Computed values

Q: What does DFT-r2SCAN give for Y2Co3Ge5 [Ibam]?
A: The shortest Co–Ge bond length is 2.28 angstrom and the shortest Y–Ge bond length is 2.85 angstrom.

Q: What does r2SCAN+rVV10 give for KEuPS4 [Pnma]?
A: The electron effective mass m* is 1.00 m_e.

Task: estimate the r2SCAN+rVV10 result for C15H11IO4 [P-1].
Answer: hole effective mass at 6 degrees from the direction perpendicular to the bc plane 1.3 m_e and effective mass of holes at 5° to the b-axis 2.6 m_e

Q: What does r2SCAN+rVV10 give for Tl3InSn3S8 [R-3m]?
A: The V_zz at the Sn nucleus is 3.13 ×10²¹ V/m² and the Sn-site field-gradient asymmetry parameter is 0.35.

Q: What does DFT-r2SCAN give for NaCaNi [P-3m1]?
A: The ε_1 at 633 nm is -3.9 and the imaginary permittivity ε″ at 633 nm is 5.9.

Q: What does DFT-r2SCAN give for Co4InAs3 [Imm2]?
A: The mean Bader charge on cobalt atoms is 0.08 e, the mean Bader charge on indium atoms is 0.56 e and the mean Bader charge on arsenic atoms is -0.30 e.

Q: What does DFT-r2SCAN give for zinc monoselenide [R3m]?
A: The energy separation between the two highest valence bands is 0.00 eV.

Q: What does DFT-r2SCAN give for Zr2Si2TeS [P4mm]?
A: The reflectivity at 450 nm is 42 %, the reflectivity at 550 nm is 40 %, the reflectivity at 633 nm is 41 % and the reflectivity at 650 nm is 41 %.